Computed values

Fe₂PdNi in I4/mmm, No. 139, Mn substitutional on Fe (Mn_Fe), site fraction 1/16 by DFT-PBEsol => lattice constant a 3.627 Å, lattice constant c 7.338 Å, mean distance from the doped site to its 12 nearest neighbours 2.594 Å, change in volume per atom 0.446 %
BaMg₂Sb₂ in C2/c, No. 15 by DFT (r2SCAN) => lattice constant a 11.62 Å, lattice constant b 8.647 Å, lattice constant c 8.178 Å
PbCdZn₂Se₄ in I4̄, No. 82 by DFT (r2SCAN) => lattice constant a 6.180 Å, lattice constant c 11.63 Å
L12-ordered Au₃Cu, Pd substitutional on Cu (Pd_Cu), site fraction 1/8 by DFT (r2SCAN) => lattice constant a 4.019 Å, mean distance from the doped site to its 12 nearest neighbours 2.871 Å, change in volume per atom 0.550 %